Simulation summary

orthorhombic ordered Cd0.5Zn0.5Se0.25Te0.75 (#42) was studied in r2SCAN, where its hole effective mass (harmonic mean over directions) equals 0.230 mₑ.

tetragonal gallium aluminum antimonide (Ga5Al2Sb7) (#119) was studied in PBEsol, where its hole effective mass (harmonic mean over directions) equals 0.061 mₑ.